DFT results

Within HSE06 hybrid DFT, HfZrSbP [P-6m2] is found to have an elastic constant C33 of 219.4 GPa, an elastic constant C44 of 122.2 GPa, a Poisson's ratio (Hill average) of 0.252, a longitudinal speed of sound in a polycrystal of 5.204 km/s, a transverse speed of sound in a polycrystal of 2.995 km/s and an elastic Debye temperature of 360.8 K.